With PBEsol, we obtain for migration of the Ti interstitial in wurtzite gallium mononitride [P63mc] (path: the lowest for long-range travel within one plane, charge +2) (remark: a change of spin could lower the barrier; the supercell may bias an open shell's anisotropy; not checked against measurements) a ΔP_min, lowest principal value of the transition-state elastic dipole tensor less the orientational average of the ground-state one (P > 0 for expansion) of -1.1 eV, a middle eigenvalue of ΔP = P_saddle − ⟨P_ground state⟩, with ⟨ ⟩ the average over orientations (positive for lattice expansion) of 9.1 eV and a largest eigenvalue of ΔP_ij = P_ij(saddle) − ⟨P_ij(ground state)⟩ averaged over orientations (positive for lattice expansion) of 16.4 eV.

Calculations on an isolated neutral He–Zr atom pair (lowest state found, positive when the dipole vector (− to +) points toward Zr) with scalar-relativistic r²SCAN yield a dipole moment μ at an interatomic distance of 0.3 Å of 0.37 D, a dipole moment μ at an interatomic distance of 0.35 Å of 0.35 D, a dipole moment μ at an interatomic distance of 0.4 Å of 0.37 D, a dipole moment μ at an interatomic distance of 0.45 Å of 0.48 D, a dipole moment μ at an interatomic distance of 0.5 Å of 0.63 D and a dipole moment μ at an interatomic distance of 0.6 Å of 0.96 D.

With transition-state theory on rev-vdW-DF2//r²SCAN+rVV10, we obtain for the reaction BuSH → C4H9S* + H* (by C-H scission; BuSH = butanethiol) on clean molybdenum (110) surface (in-plane cell area 1.12 nm², pressure of the gas 10 Pa) (remark: this method missed its lab check on sticking probabilities; with estimated vibrations) a log10(k/s⁻¹) from the adsorbed state at 250 °C of 7.0.

With transition-state theory on rev-vdW-DF2//r²SCAN+rVV10, we obtain for the reaction Mo(CO)6 → Mo(CO)5* + CO (neutral ligand's displacement) on α-cristobalite SiO2(101) with 4.9 single silanols per nm² (1.63 nm² cell) (remark: not checked against measurements) a log k (base 10, s⁻¹) referenced to the adsorbed state, T = 300 °C of 1.2 and a log k (base 10, s⁻¹) referenced to the adsorbed state, T = 400 °C of 2.9.

Calculations on AlEt3 adsorbed on Si(111), with one CH3 on each top Si atom (coverage 0.87 × 10¹⁴ cm⁻², molecular state) with r²SCAN+rVV10 yield a Bader net charge on the adsorbed molecule or its fragments of -0.01 e and an adsorption-induced change in vacuum level, ΔE_vac of 0.15 eV.

Calculations on an ordered alloy with Zn substituting for 1 of 8 Ga atoms in gallium monoarsenide [F-43m] (Ga7ZnAs8 (F-43m), uncharged cell, pure shear stress on (111) along [11-2], other stresses zero) with PBEsol yield a Cauchy shear stress at 1.4% shear strain of 0.36 GPa, a Cauchy shear stress at 3.5% shear strain of 0.89 GPa, a Cauchy shear stress at 7% shear strain of 1.72 GPa, a Cauchy shear stress at 10.5% shear strain of 2.51 GPa, a Cauchy shear stress at 14% shear strain of 3.19 GPa and a Cauchy shear stress at 17.5% shear strain of 3.77 GPa.

With r²SCAN+rVV10, we obtain for a surface Ru atom (bonded to H and 9 Ru; 1.2 Å below the adsorbate-free surface's top heavy atom) beside the adsorbed product of the step NH3 → NH2* + H* (NH3 dissociates at a bond to H) on Ru(0001) surface with a 1/4 ML p(2×2) oxygen adlayer in hcp hollow sites (adsorbate coverage of 0.99 per nm²) (remark: the product may have lower forms) a bonded Ru–H distance of 1.89 Å, a d_min(Ru–Ru) of 2.56 Å and a Ru-Ru bond length (max) of 2.76 Å.

With ωB97M-V/SMD//B3LYP-D4, we obtain for the second intermediate in the aqueous cleavage of the Si-N bond of Si(NH2)3-NHSiH3 (a cluster model of silicon nitride) by two HF (3 further explicit waters, etchant at 1 mol/L, its parts already together, associative path; at this point: adduct) a Wiberg bond order (WBO) of the silicon–nitrogen bond to the leaving group of 0.78, an IAO charge on the central Si atom of 1.78 e, an IAO charge q(N) of the leaving atom of -1.18 e and a Si–F Wiberg index for the newly created bond of 0.48.

With RPBE on r²SCAN geometries, we obtain for dissolved Mg in WSi2 [I4/mmm] (rich limits set by the pure elements or spontaneous vacancies, ignoring other compounds) (remark: the same calculation in r2SCAN missed its lab check; may not be converged with the cell's size; this route is in doubt) a Q (V_Si mechanism, equilibrium, W-rich, from the most stable site) of 2.18 eV and an equilibrium E_a for Si-vacancy-assisted diffusion from the ground-state site, Si-rich of 2.63 eV.

Calculations on the reaction [C2H3O2]* + Hf(NEtMe)4 → NEtMe* + [C2H3O2]Hf(NEtMe)3* (Hf(NEtMe)4 = tetrakis(ethylmethylamido)hafnium) at a full inhibitor layer of acetic acid (bound by AcOH + OH* → C2H3O2* + H2O; 6.7 per nm²), less one molecule per cell, on amorphous HfO2 surface with an OH density of 6.7 nm⁻² (1.19 nm² supercell) with rev-vdW-DF2//r²SCAN+rVV10 (remark: not checked against measurements; an unconfirmed saddle; one patch of a glass that a learned potential made) yield an energy of the transition state with respect to the separated reactants of 1.27 eV.

With PBE0-D3(BJ)//ωB97X-D3(BJ), we obtain for the gas-phase dissociative electron attachment e⁻ + GaBr3(SMe2) → GaBr2(SMe2) + Br⁻ (remark: not checked against measurements) a reaction threshold energy from thermochemistry at 0 K of 0.47 eV.

Calculations on polar orthorhombic (Pca21) HfO2 with Gd on 6.25% of the cation sites, Si on 3.12% of the cation sites and compensating vacancies on 1.56% of the O sites (stress-free, one quasi-random Hf29Gd2SiO63 cell, uniform polarization reversal with the polar and spacer layers swapping roles) with HSE06 on r²SCAN+rVV10 geometries (remark: not checked against measurements; includes an atom's hop to another site; the band's highest image may be no saddle; may be too low, as this method's own top may lie elsewhere; another path to the same state is lower) yield an activation barrier for ferroelectric switching of 46.3 meV per formula unit.